PBEsol on HSE06 geometries predicts that an O vacancy with added H (charge +3; 1.2 Å into the amorphous In3GaZn2O8 from the interface; nearest its centre are H at 0.0 Å, O at 1.0 Å and O at 1.9 Å) in a stack of amorphous Al2O3 on amorphous In3GaZn2O8 (remark: atoms' shifts narrowly missed their lab check; one small model of the interface; includes a wider rearrangement of the stack; atoms move off their sites; the passivant doesn't stay bonded at the defect) has an O 1s ΔBE due to the defect (initial state, single atom, r = 2.9 Å from the defect centre) of 0.76 eV, an O 1s ΔBE due to the defect (initial state, single atom, r = 3.0 Å from the defect centre) of 0.64 eV, an O 1s ΔBE due to the defect (initial state, single atom, r = 3.3 Å from the defect centre) of -0.33 eV, an initial-state In 3d BE shift due to the defect for the atom with the lower of 2 distinct values 3.3 Å from its center of 0.52 eV, a defect-induced initial-state In 3d binding-energy shift for one atom 3.3 Å from the defect center (higher-valued of 2 site types at that distance) of 0.58 eV and an O 1s ΔBE due to the defect (initial state, single atom, r = 3.4 Å from the defect centre) of 0.32 eV.